HSE06 gives O-site C near the a-HfO2/a-In2O3 interface (z = 2.3 Å into amorphous In2O3, with z = 0 at interface 1) (remark: one site in one model; shallow levels aren't counted; includes a wider rearrangement of the stack; a lower state of another sort isn't counted) a charge state stable throughout the band gap of amorphous In2O3 of 6 e.